crystal; space group; system; theory; density of states within about 0.4 eV of the Fermi level [states/eV per atom]
Ge2LaNi2; I4/mmm; -; PBEsol; 0.740
C2NbSi; P6_3mc; arsenic substitutional on carbon (next to 3 Nb and 1 Si), 1/16 substitution; PBE; 0.393